r²SCAN gives the potassium beryllium oxide K2BeO2 (space group P2_1/c) an atomic volume of 16 A^3/atom. r²SCAN predicts that the bismuth molybdenum oxide Bi14Mo5O36 (space group C2) has a ΔH_f of -1.7 eV/atom. r²SCAN+rVV10 gives the cerium palladium selenide CePd3Se4 (space group Pm-3n) an atomic volume of 22 A^3/atom. r²SCAN+rVV10 predicts that ordered In0.875Al0.125P (space group F-43m) has a density of 4.52 g/cm3, a formation energy ΔE_cp relative to the most competing phases of 9 meV/atom and a cohesive energy of 3.56 eV/atom.